Simulation summary

Q: What does r²SCAN give for the Σ29 (423)[11-2] symmetric tilt grain boundary in bcc W?
A: The largest interstitial void radius, measured to the nearest nucleus is 2.16 Å.

Task: estimate the r²SCAN result for the asymmetric 43.2° grain boundary (5 -8 4)/(-10 -2 1) (Σ35) in CsCl-type NiAl (remark: may depend on the cell's size).
Answer: largest interstitial void radius (void center to nearest nucleus) 2.09 Å

Q: What does r²SCAN give for the Σ41 (540)[001] symmetric tilt grain boundary in fcc Al?
A: The largest interstitial void radius, measured to the nearest nucleus is 2.27 Å.

Q: What does r²SCAN give for the Σ97 (940)[001] symmetric tilt grain boundary in fcc Cu?
A: The largest interstitial void radius, measured to the nearest nucleus is 2.02 Å.

Task: estimate the r²SCAN result for the asymmetric 35.4° grain boundary (1 -4 1)/(-11 -4 5) (Σ27) in CsCl-type RhAl.
Answer: largest interstitial void radius (void center to nearest nucleus) 2.10 Å

Task: estimate the r²SCAN result for the asymmetric 77° grain boundary (9 -5 -4 -3)/(-3 8 -5 -7) in hcp Ru.
Answer: largest interstitial void radius (void center to nearest nucleus) 2.13 Å

Task: estimate the r²SCAN result for the Σ11 (554)/(-1-18)[1-10] asymmetric tilt grain boundary in bcc Ta (remark: may depend on the cell's size).
Answer: largest interstitial void radius, measured to the nearest nucleus 2.14 Å

Task: estimate the r²SCAN result for the Σ31 (651)[-111] symmetric tilt grain boundary in rock-salt TiN.
Answer: largest interstitial void radius, measured to the nearest nucleus 2.08 Å

Task: estimate the r²SCAN result for the Σ43 (335)[1-10] symmetric tilt grain boundary in fcc Ag (remark: a lower structure may exist; may depend on the cell's size).
Answer: largest interstitial void radius, measured to the nearest nucleus 2.22 Å

Task: estimate the r²SCAN result for a Σ19 [1-10] symmetric tilt boundary on (116) planes in face-centered cubic Rh.
Answer: largest interstitial void radius, measured to the nearest nucleus 2.12 Å